PBEsol gives Ba2AuS2Br in R-3m a mean electron effective mass of 0.67 electron masses.
r2SCAN gives CuCd2InSe4(010) surface in Cm (8.4 Å film) an ionization potential of 5.17 eV.
PBEsol predicts that Ti6CO2 in Pnnm has a formation energy of -1.53 eV per atom.
r2SCAN predicts that a two-dimensional crystal of NiSe2 in P-3m1 (1 layer) has an ionization potential of 5.14 eV.